Calculated properties

Zr3Pb [Cmcm] by PBEsol -> volume per atom 22.1 Å³/atom
HgI2 [P-3m1] by r2SCAN+D4, averaged at 300 K -> avg. m<sub>h</sub>* 0.86 mₑ [lab value: HgI2 (phase not stated): hole mass = 1.025 m_e (in the basal plane, polaron mass, at 5 K or lower, cyclotron resonance)]
BiAgLi<sub>2</sub>Se<sub>3</sub> [R3m] by HSE06 -> computed minimum vertical gap between the valence and conduction bands 1.02 eV
SnPtBa [P-6m2], wavelength: 532, thickness: 10 by PBEsol, from the optical spectrum -> free-carrier plasma energy 4.36 eV
Cd<sub>2</sub>SrGe<sub>2</sub> [I4/mmm] by r²SCAN -> net spin moment 0.00 μ_B/atom
PbBaF<sub>4</sub> [P4/mmm] by r²SCAN (remark: without LO-TO splitting) -> highest phonon wavenumber at q = 0 (without LO–TO splitting) 326 1/cm
alpha-quartz-type BAsO<sub>4</sub> by PBEsol -> computed minimum vertical gap between the valence and conduction bands 4.33 eV
NaK<sub>2</sub>P [Cmcm] by HSE06 -> net spin moment 0.00 μ_B/atom